Simulation summary

[r²SCAN] V_O + N near the interface of m-HfO2(001) on amorphous SiO2, z = 1.5 Å into m-HfO2, with z = 0 at interface 1 (remark: one site in one model; includes a wider rearrangement of the stack; not checked against measurements): binding energy (positive if bound) relative to a free N atom (charge +1 before and after) = 4.16 eV
[r²SCAN] regular Si-Si bond plus N near the Si4O5N2-on-Si(001) interface, d_int = 0.1 Å (in a-Si4O5N2, from interface #2) (remark: one site in one model; a lower state of another sort isn't counted; not checked against measurements): binding energy (positive if bound) relative to a free N atom (charge 0 before and after) = 5.77 eV, binding energy (positive if bound) relative to a free N atom (Fermi level at the VBM of Si) = 5.77 eV, binding energy (positive if bound) relative to a free N atom (Fermi level at mid-gap of Si) = 5.77 eV
[HISS] (V_S + N) near the interface of monolayer WS2 with an overlying amorphous HfO2 film, 1.5 Å from interface 1 in monolayer WS2 (remark: one site in one model; not checked against measurements): binding energy (positive if bound) relative to a free N atom (charge 0 before and after) = 5.80 eV, binding energy (positive if bound) relative to a free N atom (charge -1 before and after) = 6.67 eV, binding energy (positive if bound) relative to a free N atom (Fermi level at the VBM of monolayer WS2) = 5.80 eV, binding energy (positive if bound) relative to a free N atom (Fermi level at mid-gap of monolayer WS2) = 6.27 eV, binding energy (positive if bound) relative to a free N atom (Fermi level at the CBM of monolayer WS2) = 6.67 eV